Calculated properties

| Crystal | System | Method | Remark | Result |
|---|---|---|---|---|
| grain-boundary In in fcc Cu (Σ9 asymmetric tilt, planes (111)/(-1-15), axis [1-10]) | areal solute density 1/1.00 nm⁻² | r2SCAN | only its sign was checked against measurements | Rice-Wang change in work of separation per solute atom, solute at its most stable site on either fracture surface (negative if embrittling) -0.64 eV; change in the Griffith work of interfacial separation due to the solute (most stable site on either fracture surface) -0.10 J/m2 |
| elementary step Si3H8* → SiH3SiH2SiH2* + H* on the Si-terminated (210) surface of HfSi (cell with b < c < a) | - | harmonic transition-state theory on r²SCAN+rVV10//rev-vdW-DF2 | the same calculation in rev-vdW-DF2 missed its lab check on barriers | log10 of the reactive uptake coefficient per gas-surface collision at T = 300 °C 0.0 |